Hf3S3Se2Te (space group P3m1, No. 156), S_Te^0 center, 36-atom cell, from the pure elements by DFT (LDA) (remark: doubtful: it includes the strain energy of another functional's geometry) -> ΔEf -1.23 eV
PtAgF6 (space group R-3, No. 148), H_i^0 center, 32-atom cell, from the pure elements by r2SCAN+SOC (remark: doubtful: it includes the strain energy of another functional's geometry) -> ΔEf -1.57 eV
ordered Sc0.6In0.2Ga0.2N (space group R3m, No. 160) by SCAN0 -> theoretical widest band gap in the vicinity of the Fermi level 2.737 eV, theoretical occupied-unoccupied gap 2.737 eV
Mo3Re2S7Te3 (space group Cm) by rVV10 -> heat of formation -0.52 eV per atom